Crystal  Space group  System  Theory  Remark  Result
MoRuHg  I4mm  -  HSE12s  -  B0 164 GPa
Li6Br2I3Cl  No. 1  -  DFT (r2SCAN)  -  cell volume per atom 27.9 Å^3/atom
Rb4KAgTe2H2  No. 139  -  DFT (PBEsol)  -  reciprocal of the direction-averaged inverse hole effective mass 0.512 m_0; Voigt–Reuss–Hill shear modulus 10.80 GPa; Young's modulus (Voigt–Reuss–Hill average) 26.77 GPa; maximum zone-centre phonon frequency ω_max of the modelled cell 1369 cm⁻¹; ν (Hill average) 0.239; speed of sound (longitudinal, polycrystalline) 2.778 km/s
ZnCd3S3Se  No. 156  at 1 GPa  DFT (PBEsol)  doubtful  static k value 9.9
TaAu5  No. 12  -  PET-OMAD-S (machine-learned potential)  -  B0 169 GPa
HfNiCuIn  No. 216  -1% biaxial strain in the (001) plane  DFT (r2SCAN)  -  ρ_calc 11.19 g/cm³; mean nearest-neighbor separation 2.716 angstrom; d_min(Ni–first shell) 2.716 angstrom; distance from Ni to its farthest first-shell neighbor 2.716 angstrom; out-of-plane strain ε⊥ for the (001) orientation 1.395 %
LaNiGa  P-6m2  -  optPBE-vdW  -  theoretical E_gap 0.00 eV
strontium indium sulfide  No. 97  -  DFT (r2SCAN)  -  static k value 11.7